Computed values

transition-state theory on r2SCAN+rVV10 predicts that the reaction SiH3(g) + Cl* → SiH3Cl(g) (abstraction by a radical) at a surface Ge atom next to Ge on Cl-terminated Si(001)-(2×1) (lateral cell area of 2.36 nm²) (remark: this method missed its lab check on barriers; a barrierless path may exist) has a log10 of the rate in s⁻¹ per unoccupied site for gas-phase reactant at 1 Torr crossing the barrier at 400 °C of 4.4, a log10 of the rate in s⁻¹ per unoccupied site for gas-phase reactant at 1 Torr crossing the barrier at 600 °C of 4.4, a log10 of the rate in s⁻¹ per unoccupied site for gas-phase reactant at 1 Torr crossing the barrier at 800 °C of 4.4 and a log10 of the rate in s⁻¹ per unoccupied site for gas-phase reactant at 1 Torr crossing the barrier at 1000 °C of 4.4. transition-state theory on HSE06-D3(BJ)//r2SCAN+rVV10 predicts that the etch step H(g) → H (on its neighbour Ge), with the surface's Ge-Ge parted (the first reaction of H• near the Ge-Ge back bond of (*Ge)2(*GeCl)GeCl) on (2×1)-reconstructed Ge(100) carrying one Cl on every dimer atom (A = 1.28 nm² per surface cell) (remark: this method missed its lab check on barriers; a lower path may exist; another bond may react more easily; semilocal DFT tends to lower or remove radicals' barriers; the saddle may be that of another motion) has a base-10 logarithm of the forward rate per unoccupied site in s⁻¹, from the gas at 1 Torr, 25 °C of 5.1, a base-10 logarithm of the forward rate per unoccupied site in s⁻¹, from the gas at 1 Torr, 250 °C of 5.3 and a base-10 logarithm of the forward rate per unoccupied site in s⁻¹, from the gas at 1 Torr, 600 °C of 5.4. transition-state theory on rev-vdW-DF2//r2SCAN+rVV10 gives the etch step (*Si)SiF3 + HCl(g) → *SiH + SiClF3(g) (HCl breaking the last Si-Si back bond; once the site has reacted with 2 HF) on (2×1)-reconstructed Si(100) carrying one H on every dimer atom (A = 1.18 nm² per surface cell) (remark: r2SCAN+rVV10 missed its lab check on barriers; a lower path may exist; other bonds change too) a base-10 logarithm of the forward rate per unoccupied site in s⁻¹, from the gas at 1 Torr, 25 °C of -22.3, a base-10 logarithm of the forward rate per unoccupied site in s⁻¹, from the gas at 1 Torr, 250 °C of -11.6, a base-10 logarithm of the forward rate per unoccupied site in s⁻¹, from the gas at 1 Torr, 600 °C of -5.8, a log10 of the rate constant (s⁻¹) from the adsorbed state at 25 °C of -15.6 and a log10 of the rate constant (s⁻¹) from the adsorbed state at 250 °C of -4.1. transition-state theory on RPBE//r2SCAN+rVV10 gives the reaction SiH2Cl2(g) → SiH2Cl* + Cl* (dissociative adsorption; SiH2Cl goes to the Si atom and Cl to the Ga atom) at the two atoms of one dimer (bare Si and bare Ga) on hydrogen-passivated (2×1) reconstruction of the silicon (001) surface, outside the reaction site (lateral cell area of 2.36 nm²) (remark: r2SCAN+rVV10 missed its lab check on barriers) a log10 of the rate in s⁻¹ per unoccupied site for gas-phase reactant at 1 Torr crossing the barrier at 400 °C of -3.6, a log10 of the rate in s⁻¹ per unoccupied site for gas-phase reactant at 1 Torr crossing the barrier at 600 °C of -2.3, a log10 of the rate in s⁻¹ per unoccupied site for gas-phase reactant at 1 Torr crossing the barrier at 800 °C of -1.5 and a log10 of the rate in s⁻¹ per unoccupied site for gas-phase reactant at 1 Torr crossing the barrier at 1000 °C of -0.9. transition-state theory on HSE06-D3(BJ)//r2SCAN+rVV10 with a ωB97M-V cluster correction predicts that the etch step (*N)2(*NH)SiF + CHF3(g) → (*N)2SiF2 + *NH(CHF2) (CHF3 breaking the Si-N back bond (to *NH)) on β-Si3N4(0001) terminated with 6.0 NH2/nm² and 6.0 NH/nm² (A = 1.50 nm² per surface cell) (remark: r2SCAN+rVV10 missed its lab check on barriers) has a base-10 logarithm of the forward rate per unoccupied site in s⁻¹, from the gas at 1 Torr, 25 °C of -75.5, a base-10 logarithm of the forward rate per unoccupied site in s⁻¹, from the gas at 1 Torr, 250 °C of -42.9, a base-10 logarithm of the forward rate per unoccupied site in s⁻¹, from the gas at 1 Torr, 600 °C of -25.4, a log10 of the rate constant (s⁻¹) from the adsorbed state at 25 °C of -69.6, a log10 of the rate constant (s⁻¹) from the adsorbed state at 250 °C of -35.1 and a log10 of the rate constant (s⁻¹) from the adsorbed state at 600 °C of -16.8. transition-state theory on RPBE//r2SCAN+rVV10 predicts that the reaction InCH3(g) + H* → InH(CH3)* (insertion in a surface bond) at a surface P atom on H-covered In0.5Ga0.5P(001)-2×2 (one H on each dimer, 1.28 nm² cell) (remark: not checked against measurements; one random arrangement of the alloy) has a log10 of the rate in s⁻¹ per unoccupied site for gas-phase reactant at 1 Torr crossing the barrier at 400 °C of -1.5, a log10 of the rate in s⁻¹ per unoccupied site for gas-phase reactant at 1 Torr crossing the barrier at 550 °C of -0.8 and a log10 of the rate in s⁻¹ per unoccupied site for gas-phase reactant at 1 Torr crossing the barrier at 700 °C of -0.2. transition-state theory on ωB97M-V//r2SCAN+rVV10 predicts that the reaction SiH3CH3(g) → SiH2CH3* + H* (dissociative adsorption; SiH2CH3 goes to the C atom and H to the Si atom) at an atom of a step's edge and a top atom bonded to it (bare Si and bare C) on otherwise H-passivated 4H-SiC(000-1) surface with bilayer-high steps (lateral cell area of 2.62 nm²) (remark: r2SCAN+rVV10 missed its lab check on barriers) has a log10 of the rate in s⁻¹ per unoccupied site for gas-phase reactant at 1 Torr crossing the barrier at 1100 °C of 2.2, a log10 of the rate in s⁻¹ per unoccupied site for gas-phase reactant at 1 Torr crossing the barrier at 1350 °C of 2.2, a log10 of the rate in s⁻¹ per unoccupied site for gas-phase reactant at 1 Torr crossing the barrier at 1600 °C of 2.2, a log10 of the rate constant in s⁻¹ from the adsorbed state at 1100 °C of 10.6, a log10 of the rate constant in s⁻¹ from the adsorbed state at 1350 °C of 10.8 and a log10 of the rate constant in s⁻¹ from the adsorbed state at 1600 °C of 10.9. transition-state theory on r2SCAN+rVV10 gives the reaction O-Hf(NMe2)3* + H2O → O-Hf(NMe2)2(OH)* + HNMe2 (co-reactant's ligand exchange; following O-H* + Hf(NMe2)4 → O-Hf(NMe2)3* + HNMe2; the grafted Hf is bonded to two O of the surface) on hydroxylated monoclinic HfO2(-111), with 2.3 terminal OH and 2.3 bridging OH per nm² (1.31 nm² cell) (remark: this method missed its lab check on barriers; the barrier may be largely the molecule's release from another site) a log10 of the rate in s⁻¹ per unoccupied site for gas-phase reactant at 1 Torr crossing the barrier at 400 °C of 1.1, a log10 of the rate constant in s⁻¹ from the adsorbed state at 100 °C of -5.7, a log10 of the rate constant in s⁻¹ from the adsorbed state at 200 °C of -1.7, a log10 of the rate constant in s⁻¹ from the adsorbed state at 300 °C of 0.9 and a log10 of the rate constant in s⁻¹ from the adsorbed state at 400 °C of 2.7. transition-state theory on r2SCAN+rVV10 gives the etch step (*O)SiF3 + HCl(g) → *OH + SiClF3(g) (HCl breaking the last Si-O back bond; once the site has reacted with 1 HF) on OH-covered SiO2 (0001) surface (α-quartz model) with 9.7 silanediol-type hydroxyls per nm², counted as OH (A = 1.44 nm² per surface cell) (remark: this method missed its lab check on barriers) a base-10 logarithm of the forward rate per unoccupied site in s⁻¹, from the gas at 1 Torr, 25 °C of -21.3, a base-10 logarithm of the forward rate per unoccupied site in s⁻¹, from the gas at 1 Torr, 250 °C of -11.3, a base-10 logarithm of the forward rate per unoccupied site in s⁻¹, from the gas at 1 Torr, 600 °C of -5.9, a log10 of the rate constant (s⁻¹) from the adsorbed state at 25 °C of -15.5, a log10 of the rate constant (s⁻¹) from the adsorbed state at 250 °C of -3.7 and a log10 of the rate constant (s⁻¹) from the adsorbed state at 600 °C of 2.6. transition-state theory on r2SCAN+rVV10 gives the reaction PH3(g) → PH2* + H* (dissociative adsorption; PH2 goes to the Ge atom and H to the Sn atom) at the two atoms of one dimer (bare Ge and bare Sn) on 2×1 reconstruction of the clean Ge(001) surface (lateral cell area of 2.56 nm²) (remark: this method missed its lab check on barriers) a log10 of the rate in s⁻¹ per unoccupied site for gas-phase reactant at 1 Torr crossing the barrier at 300 °C of 2.0, a log10 of the rate in s⁻¹ per unoccupied site for gas-phase reactant at 1 Torr crossing the barrier at 400 °C of 2.0, a log10 of the rate in s⁻¹ per unoccupied site for gas-phase reactant at 1 Torr crossing the barrier at 500 °C of 2.0, a log10 of the rate constant in s⁻¹ from the adsorbed state at 300 °C of 3.4, a log10 of the rate constant in s⁻¹ from the adsorbed state at 400 °C of 4.7 and a log10 of the rate constant in s⁻¹ from the adsorbed state at 500 °C of 5.7. transition-state theory on ωB97M-V//r2SCAN+rVV10 predicts that the reaction GaH(g) + NH2* → NH(GaH2)* (insertion in a surface bond) at a surface Ga atom on otherwise H-terminated GaN(0001) (θ_H = 0.75 ML, neighbouring Ga site occupied by H, cell area 1.05 nm²) (remark: not checked against measurements; the surface rearranged as it relaxed) has a log10 of the rate in s⁻¹ per unoccupied site for gas-phase reactant at 1 Torr crossing the barrier at 1100 °C of 2.2, a log10 of the rate constant in s⁻¹ from the adsorbed state at 700 °C of -1.3, a log10 of the rate constant in s⁻¹ from the adsorbed state at 900 °C of 1.2 and a log10 of the rate constant in s⁻¹ from the adsorbed state at 1100 °C of 3.0. transition-state theory on ωB97M-V//r2SCAN+rVV10 predicts that the ligand transfer F* + HCl → Cl* + HF, which hands Cl to a top Zn atom (originally bonded to 4 F and 1 O) on fluorinated wurtzite ZnO(10-10), with 11.9 F per nm² (1.34 nm² cell) (remark: r2SCAN+rVV10 missed its lab check on barriers; the surface is metastable, as it has a lower form) has a base-10 logarithm of the forward rate per unoccupied site in s⁻¹, from the gas at 1 Torr, 150 °C of 4.4, a base-10 logarithm of the forward rate per unoccupied site in s⁻¹, from the gas at 1 Torr, 250 °C of 4.0, a base-10 logarithm of the forward rate per unoccupied site in s⁻¹, from the gas at 1 Torr, 350 °C of 3.8, a log10 of the rate constant (s⁻¹) from the adsorbed state at 150 °C of 10.5, a log10 of the rate constant (s⁻¹) from the adsorbed state at 250 °C of 10.8 and a log10 of the rate constant (s⁻¹) from the adsorbed state at 350 °C of 11.0.